Calculated properties

Calculations on a B-on-Ga substitution paired with Be in an interstitial position (B_Ga–Be_i) in hexagonal GaN (charge +2, Cs symmetry, local vibrational mode: the 10th highest of 13, in a phonon gap) with r²SCAN yield an inclination to the c axis of the motion of the beryllium atom in the defect of 87 °.